Calculated properties

Task: estimate the PET-MAD-S 1.6+D3(BJ) (machine-learned potential) result for KAgCdS2 (space group P2/c).
Answer: θ_D from the mean sound velocity 172.5 K